{"formula": "trigonal WAlC2", "sg": "P3m1, #156", "case": "B on the C site (B_C) (next to 1 Al and 3 W), 1 in 18", "xc": "rMS-RPBEl", "mean density of states in a window of roughly ±0.4 eV centred on EF [states/eV per atom]": 0.347}
{"formula": "tetragonal ZrVN2", "sg": "P4/mmm, #123", "xc": "PBEsol", "mean density of states in a window of roughly ±0.4 eV centred on EF [states/eV per atom]": 0.724, "spin polarization P close to the Fermi level [%]": 28.25, "maximum site-projected spin moment [Bohr magnetons]": 0.738}
{"formula": "orthorhombic BaMg2PtAg", "sg": "Fmm2, #42", "xc": "HSE06", "mean density of states in a window of roughly ±0.4 eV centred on EF [states/eV per atom]": 0.384}
{"formula": "A15 Mo3Al", "sg": "Pm-3n, #223", "case": "Pb on the Al site (Pb_Al), 1 in 8", "xc": "LDA", "mean density of states in a window of roughly ±0.4 eV centred on EF [states/eV per atom]": 0.479}
{"formula": "tetragonal Mo2RuNi", "sg": "P4/mmm, #123", "case": "Cu on the Ni site (Cu_Ni), 1 in 8", "xc": "HSE06", "mean density of states in a window of roughly ±0.4 eV centred on EF [states/eV per atom]": 0.466}
{"formula": "orthorhombic Ti3Si", "sg": "Cmcm, #63", "case": "Ge on the Si site (Ge_Si), 1 in 8", "xc": "r2SCAN+rVV10", "remark": "doubtful: the cells may differ in a second way, such as a distortion that only some of them made, so their differences needn't come from the stated change", "mean density of states in a window of roughly ±0.4 eV centred on EF [states/eV per atom]": 0.980}
{"formula": "TaSn3S2Se6", "sg": "P3m1", "case": "neutral Se-on-Sn antisite (site 3 of 3), 48-atom cell", "xc": "r2SCAN+D3(BJ)", "mean density of states in a window of roughly ±0.4 eV centred on EF [states/eV per atom]": 0.202}
{"formula": "Ti5In2Sb", "sg": "I4/mmm", "case": "neutral Sb-on-In antisite, 32-atom cell", "xc": "LDA", "mean density of states in a window of roughly ±0.4 eV centred on EF [states/eV per atom]": 0.891}
{"formula": "tetragonal MgZr2In", "sg": "P4/mmm, #123", "case": "Ga on the In site (Ga_In), 1 in 8", "xc": "LDA", "mean density of states in a window of roughly ±0.4 eV centred on EF [states/eV per atom]": 0.827}
{"formula": "Sc6O5", "sg": "C2/m", "xc": "PBEsol", "mean density of states in a window of roughly ±0.4 eV centred on EF [states/eV per atom]": 0.464}
{"formula": "tetragonal Pt6GaGe", "sg": "I-42m, #121", "case": "neutral Ga vacancy (V_Ga), 32-atom cell", "xc": "r2SCAN", "mean density of states in a window of roughly ±0.4 eV centred on EF [states/eV per atom]": 0.560}
{"formula": "Ti3C2Si", "sg": "P63/mmc", "case": "Mo substituting for Si, 1 in 8", "xc": "r2SCAN", "mean density of states in a window of roughly ±0.4 eV centred on EF [states/eV per atom]": 0.341}
{"formula": "monoclinic Nb2MnIr3", "sg": "P2/m, #10", "xc": "PBEsol", "remark": "doubtful: it relaxed to a cell whose proportions differ from the given one's by over 8%", "mean density of states in a window of roughly ±0.4 eV centred on EF [states/eV per atom]": 0.677, "spin polarization P close to the Fermi level [%]": -15.42, "maximum site-projected spin moment [Bohr magnetons]": 1.305}
{"formula": "tetragonal Sr6NbO8", "sg": "I4/mmm, #139", "case": "N on the O site (N_O) (6-fold site), 1 in 16", "xc": "PBEsol", "mean density of states in a window of roughly ±0.4 eV centred on EF [states/eV per atom]": 0.365}
{"formula": "tetragonal Ta3Sn", "sg": "P4/mmm, #123", "xc": "mBEEF", "mean density of states in a window of roughly ±0.4 eV centred on EF [states/eV per atom]": 0.691}
{"formula": "monoclinic Co4Ni3Ag", "sg": "P2/m, #10", "case": "neutral Co vacancy (V_Co) (next to 4 Ag, 6 Co and 2 Ni), 32-atom cell", "xc": "PBEsol", "mean density of states in a window of roughly ±0.4 eV centred on EF [states/eV per atom]": 1.161, "spin polarization P close to the Fermi level [%]": -70.34, "M_tot per cell [Bohr magnetons]": 33.14, "maximum site-projected spin moment [Bohr magnetons]": 1.777}
{"formula": "BaMgZn2Ga2", "sg": "P-3m1", "case": "neutral Ga vacancy, 24-atom cell", "xc": "PBEsol", "mean density of states in a window of roughly ±0.4 eV centred on EF [states/eV per atom]": 0.452}
{"formula": "TaVSi2P2", "sg": "P4mm", "xc": "AM05", "mean density of states in a window of roughly ±0.4 eV centred on EF [states/eV per atom]": 0.261}
{"formula": "triclinic Cu3AgGe2S6", "sg": "P1, #1", "xc": "PBEsol", "mean density of states in a window of roughly ±0.4 eV centred on EF [states/eV per atom]": 0.151, "excess enthalpy over a mechanical mixture of Imm2 Cu2GeS3 and Imm2 Ag2GeS3 [meV atom⁻¹]": 6.132}
{"formula": "tetragonal Au6CuIn2", "sg": "P42/mnm, #136", "xc": "HISS", "mean density of states in a window of roughly ±0.4 eV centred on EF [states/eV per atom]": 0.197}
{"formula": "fluorite-type PtSn2", "case": "W on the Sn site (W_Sn), 1 in 16", "xc": "MS2", "mean density of states in a window of roughly ±0.4 eV centred on EF [states/eV per atom]": 0.435}
{"formula": "trigonal Mo2V2STe7", "sg": "P3m1, #156", "xc": "LDA", "mean density of states in a window of roughly ±0.4 eV centred on EF [states/eV per atom]": 0.478, "spin polarization P close to the Fermi level [%]": -9.10, "maximum site-projected spin moment [Bohr magnetons]": 0.796}
{"formula": "orthorhombic Ta2Nb3Au", "sg": "Cmmm, #65", "xc": "optB88-vdW", "mean density of states in a window of roughly ±0.4 eV centred on EF [states/eV per atom]": 0.988}
{"formula": "rhombohedral Mg3IrO6", "sg": "R-3, #148", "case": "Os on the Ir site (Os_Ir) (site 2 of 2), 1 in 4", "xc": "PBEsol", "remark": "not the ground state; doubtful: two programs disagree under PBEsol", "mean density of states in a window of roughly ±0.4 eV centred on EF [states/eV per atom]": 0.360, "spin polarization P close to the Fermi level [%]": -35.45, "M_tot per cell [Bohr magnetons]": 6.994, "maximum site-projected spin moment [Bohr magnetons]": 1.197}
{"formula": "PaP2", "sg": "P4/nmm", "case": "neutral P vacancy (8-fold site), 24-atom cell", "xc": "LDA+SOC", "mean density of states in a window of roughly ±0.4 eV centred on EF [states/eV per atom]": 1.019}
{"formula": "L12 Pt3In", "case": "Ge on the Pt site (Ge_Pt), 1 in 24", "xc": "r2SCAN", "mean density of states in a window of roughly ±0.4 eV centred on EF [states/eV per atom]": 0.484}
{"formula": "ordered PtS0.5Se1.5", "case": "2D form", "xc": "PBEsol", "mean density of states in a window of roughly ±0.4 eV centred on EF [states/eV per atom]": 0.010}
{"formula": "La4Ga3Sn", "sg": "Pmm2", "case": "Ge substituting for Ga (site 1 of 3), 1 in 12", "xc": "HSE06", "mean density of states in a window of roughly ±0.4 eV centred on EF [states/eV per atom]": 0.696}
{"formula": "rhombohedral BaMgAuAg", "sg": "R3m, #160", "xc": "rMS-RPBEl", "mean density of states in a window of roughly ±0.4 eV centred on EF [states/eV per atom]": 0.481}
{"formula": "tetragonal WPd2Ag", "sg": "P4/mmm, #123", "xc": "LDA", "mean density of states in a window of roughly ±0.4 eV centred on EF [states/eV per atom]": 0.554}
{"formula": "trigonal Hf5S3Se5Te2", "sg": "P3m1, #156", "case": "I on the Se site (I_Se) (site 2 of 5), 1 in 15", "xc": "r2SCAN+SOC", "mean density of states in a window of roughly ±0.4 eV centred on EF [states/eV per atom]": 0.220}
{"formula": "monoclinic ordered MoSe1.5Te0.5", "sg": "Pm, #6", "case": "W on the Mo site (W_Mo) (next to 2 Mo, 5 Se and 1 Te), 1 in 8", "xc": "MS0", "mean density of states in a window of roughly ±0.4 eV centred on EF [states/eV per atom]": 0.235}